Simulation summary

With r²SCAN, we obtain for Si at the Σ9 (221)[1-10] symmetric tilt grain boundary in fcc Rh (substituting for Rh, 1.15 solute atoms per nm²) a shortest Si-Rh contact of 2.35 Å, a Bader charge of the Si solute of 0.90 e and a dilation normal to the GB plane relative to the clean GB of -0.05 Å.